[DFT (r2SCAN)] cesium silver rhodium chloride (Cs2AgRhCl6) (space group No. 164): mean atomic volume = 30 A^3/atom
[r2SCAN+D4] Be2HgZnS4 (space group P3m1): calculated Eg^dir = 1.481 eV